First-principles data

tantalum zirconium sulfide (TaZr2S6) (P-3m1, trigonal) | rVV10 (remark: without LO-TO splitting) | highest Γ-point phonon frequency 349 cm⁻¹
Ca2BiSbO6 (R-3, rhombohedral), at 2 gigapascals | GGA-PBEsol (remark: without LO-TO splitting) | highest Γ-point phonon frequency 663 cm⁻¹